{"compound": "Ga4AuLa5", "space_group": "P4/mmm", "method": "r²SCAN", "interband ε2 (3 eV)": 9.3, "interband ε2 (5 eV)": 6.9}
{"compound": "AlCeRbS4", "space_group": "P2_1/m", "method": "r²SCAN+rVV10", "mean Bader charge (Rb) [e]": 0.84, "mean Bader charge (Ce) [e]": 1.99, "mean Bader charge (Al) [e]": 2.34, "mean Bader charge (S) [e]": -1.29}
{"compound": "quaternary Heusler GaCoFeCr", "space_group": "F-43m", "method": "r²SCAN", "states at the Fermi level [per eV per atom]": 0.33}
{"compound": "AgK5I4", "space_group": "I4/mmm", "method": "r²SCAN+rVV10", "field gradient Vzz (Ag) [×10²¹ V/m²]": 0.34, "field gradient's asymmetry (Ag)": 0.00}